Simulation summary

| Formula | Symmetry | System | Functional | Result |
|---|---|---|---|---|
| CaMg4Mn | P-6m2 | - | LAK | net magnetic moment μ 0.70 μ_B/atom |
| W₄N₃ | I4/mmm | at 2 GPa | PBE | V/N 11.2 Å³ per atom |